{"compound": "LaZrCo₂Ga₂", "space_group": "P-3m1", "method": "r²SCAN", "theoretical band gap [eV]": 0.00}
{"compound": "BaSr₃Mg₂As₄", "space_group": "Cm", "method": "r²SCAN", "density [g/cm³]": 4.157, "mean distance to the nearest neighbour [Å]": 2.869, "lattice constant a [Å]": 16.71, "lattice constant b [Å]": 4.469, "lattice constant c [Å]": 8.010, "β of the conventional cell [°]": 90.73}
{"compound": "wurtzite ZnO", "space_group": "P63mc", "system": "+1.6% biaxial strain in the (10-10) plane", "method": "AM05", "energy relative to the unstrained cell [meV/atom]": 3.041, "mean in-plane stress, positive in tension [GPa]": 2.643}
{"compound": "Ca3In2O6", "space_group": "I4/mmm", "system": "at 6 GPa", "method": "HSE06", "theoretical smallest direct gap [eV]": 3.558}
{"compound": "Ca2La4PdPt5", "space_group": "I4/mmm", "method": "GGA-PBEsol", "formation energy [eV per atom]": -0.91}
{"compound": "LaTi₃", "space_group": "P-6m2", "method": "HSE06", "volume [Å³ per atom]": 20.8}
{"compound": "MoHgInF6", "space_group": "P312", "method": "HSE06", "remark": "without LO-TO splitting", "highest zone-center phonon [cm⁻¹]": 667}
{"compound": "Rb2NaTa3O9", "space_group": "P-3m1", "system": "on the lattice of K2NaTa3O9", "method": "DD-r²SCANH", "theoretical band gap [eV]": 4.21}